near-interface V_Si for SiO2 on polar-face 4H-SiC (model 3), 5.8 Å into 4H-SiC from interface 1 (Si face, (0001), 4H-SiC/SiO2), site bonded to 4 C | r2SCAN (remark: one site in one model; a metastable level in HSE06; the defect moves or rebonds away from this site; includes a wider rearrangement of the stack; the same calculation in HSE06 missed its lab check) | defect level (+1/-1) above EV of 4H-SiC 1.55 eV
a Si dangling bond (backed by three C) with N in place of the Si near the interface of Al2O3 on 4H-SiC(0001), 0.9 Å into the 4H-SiC from interface 1, the Si face, (0001), of 4H-SiC against Al2O3 | HSE06 (remark: one site in one model; this method missed its lab check) | defect level (+1/0) above EV of 4H-SiC 0.86 eV